DFT results

VGaAl (I4/mmm)
functional: r²SCAN
CIE L*: 75
a* value: 2
color parameter b*: -3
C* (CIELAB color): 4

SrAu8Zn4 (I4/mmm)
functional: r²SCAN
CIE L*: 91
a* value: -1
color parameter b*: 4
C* (CIELAB color): 4

CuBr3 (P-1)
functional: r2SCAN+rVV10
CIE L*: 62
a* value: 6
color parameter b*: -4
C* (CIELAB color): 7

BaRu2Sn2B (P4/mmm)
functional: r²SCAN
CIE L*: 70
a* value: 5
color parameter b*: -1
C* (CIELAB color): 5

V2NiGa (Immm)
functional: r²SCAN
CIE L*: 77
a* value: 0.00
color parameter b*: -1
C* (CIELAB color): 1

La3Ru8B6 (Fmmm)
functional: r²SCAN
CIE L*: 72
a* value: 2
color parameter b*: -2
C* (CIELAB color): 3

Zr3TiCu2 (P4mm)
functional: r²SCAN
CIE L*: 82
a* value: -1
color parameter b*: -4
C* (CIELAB color): 4

La2Pd4GaSi3 (P-4m2)
functional: r²SCAN
CIE L*: 76
a* value: 3
color parameter b*: 8
C* (CIELAB color): 9

La4NiRh (P21/m)
functional: r²SCAN
CIE L*: 80
a* value: 0.00
color parameter b*: 4
C* (CIELAB color): 4

fcc La (Fm-3m)
functional: r²SCAN
CIE L*: 88
a* value: -1
color parameter b*: -1
C* (CIELAB color): 2

CaLa2Bi3 (Immm)
functional: r2SCAN+rVV10
CIE L*: 63
a* value: 0.00
color parameter b*: -3
C* (CIELAB color): 3

Ho5Rh3 (P63/mcm)
functional: r²SCAN
CIE L*: 78
a* value: 2
color parameter b*: 2
C* (CIELAB color): 3